CaCrOS in Cmc21 was studied in DFT (r2SCAN), where its volume equals 17.3 Å³ per atom.

Within DFT (LDA), MgCd2Hg2Se5 in R3m is found to have a volume of 27.5 Å³ per atom.